First-principles data

PET-OMAD-S (machine-learned potential) gives WNb<sub>5</sub>C<sub>3</sub>N<sub>3</sub> in P3m1 ((10-10) biaxial strain, ε = -0.75%) a strain-induced change in total energy of 2.307 meV per atom and a half-trace of the in-plane stress tensor (compression negative) of -4.740 GPa.
DFT (PBEsol) predicts that PbSr<sub>4</sub>O<sub>5</sub> in I4/mmm has a hole effective mass m<sub>h</sub>* harmonically averaged over directions of 0.235 mₑ.
DFT-LDA predicts that Cr2HfZr2S8 in C2/m has a magnetic moment of 0.43 μB per atom.
PET-OMAD-S (machine-learned potential) predicts that Pd5PbSb in P4/mmm has a formation energy per atom of -0.35 eV/atom.
r2SCAN meta-GGA gives NpOSe in P4/nmm (remark: doubtful: the cells may be in different spin or electronic states, so their differences needn't come from the stated change) a magnetic moment of 1.00 μB per atom.
DFT (PBEsol) predicts that CuGePSe in R3m ((10-10) biaxial strain, ε = +0.75%) has a cell volume per atom of 20.4 A^3/atom.
DFT (PBEsol) gives CuBa<sub>2</sub>O<sub>2</sub>F<sub>2</sub> in I4/mmm (under 4 GPa pressure) a near-Fermi-level density of states (DOS, window half-width ≈ 0.2 eV) of 0.103 states/eV per atom.
r²SCAN+D3(BJ) gives TiZr<sub>2</sub>S<sub>2</sub>Se<sub>4</sub> in P3m1 a cell parameter a of 3.672 Å, a lattice parameter c of 18.03 Å, a crystal density of 4.813 g/cc and a nearest-neighbor distance averaged over all atoms of 2.602 Å.